Simulation summary

HSE06 run on K2Zn7Sn2As8 (#137) finished: computed bandgap energy = 0.4 eV
HSE06 run on Hg6SiSe8 (#111) finished: computed bandgap energy = 0.7 eV
HSE06 run on GaCr(BO3)2 (#148) finished: computed bandgap energy = 5.1 eV
r2SCAN run on Pr12N7F2 (#12) (remark: 4f levels left out) finished: computed bandgap energy = 0.0 eV
r2SCAN run on LuScAl19B42 (#6) finished: computed bandgap energy = 0.0 eV
HSE06 run on Na3V5O14 (#157) finished: computed bandgap energy = 3.6 eV
HSE06 run on CuBe2AlTe4 (I-42m) finished: computed bandgap energy = 2.3 eV
r2SCAN run on D03 FeCo3 finished: computed bandgap energy = 0.0 eV
evGW0 run on CsGaS2-mC16 finished: computed bandgap energy = 5.4 eV
r2SCAN run on KMo6N9 (#189) finished: computed bandgap energy = 0.0 eV
HSE06 run on Ca9In10Si12O48 (#22) finished: computed bandgap energy = 4.4 eV
r2SCAN run on CaYScO4 (#62) finished: computed bandgap energy = 4.1 eV
HSE06 run on Zn5Al4S11 (#1) finished: computed bandgap energy = 3.9 eV
r2SCAN+D4 run on LiAgZn2Si2O6(OH)2 (P1) finished: computed bandgap energy = 2.4 eV
r2SCAN run on Ba7Nb2O12 (P2/c) finished: computed bandgap energy = 3.5 eV
HSE06 run on yttrium orthoscandate (#73) finished: computed bandgap energy = 5.6 eV; vs measured: YScO3 (phase not stated): band gap 5.8 eV (film, co-sputtered on Ge)
HSE06 run on Ag2CuTaS4 (#111) finished: computed bandgap energy = 2.8 eV
r2SCAN run on Mo24Se31 (#146) finished: computed bandgap energy = 0.0 eV
HSE06 run on tetragonal scheelite bismuth vanadium tetraoxide finished: computed bandgap energy = 3.4 eV
r2SCAN+rVV10 run on indium oxide chloride (#160) finished: computed bandgap energy = 2.0 eV
an optimally tuned hybrid with spin-orbit coupling run on AcInO3 (#62) finished: computed bandgap energy = 4.5 eV
HSE06 run on CaIr2B2 (#70) finished: computed bandgap energy = 0.0 eV
HSE06 run on Ag2MgSn2Cl8 (#34) finished: computed bandgap energy = 3.3 eV
r2SCAN run on ordered CuGa0.5Al0.5SeS (#5) finished: computed bandgap energy = 1.3 eV
HSE06 run on Cu2HgTeI2 (#144) finished: computed bandgap energy = 1.8 eV
r2SCAN run on LiFe6Ge6 (Immm) finished: computed bandgap energy = 0.0 eV
HSE06+D3 run on RbAlTe2 (#122) finished: computed bandgap energy = 3.0 eV
r2SCAN+rVV10 run on Ge4Se7F2 (C2) finished: computed bandgap energy = 1.4 eV
HSE06 run on cinnabar mercury(II) telluride (#152) finished: computed bandgap energy = 1.0 eV; vs measured: HgTe (F-43m): band gap 0.0 eV (300 K)
r2SCAN run on ZrAuIn (#216) finished: computed bandgap energy = 0.6 eV
HSE06 run on Mg4InGa7Te16 (P-4) finished: computed bandgap energy = 2.3 eV
G0W0 with spin-orbit coupling run on AgPbAuO2 (C2/c) finished: computed bandgap energy = 1.6 eV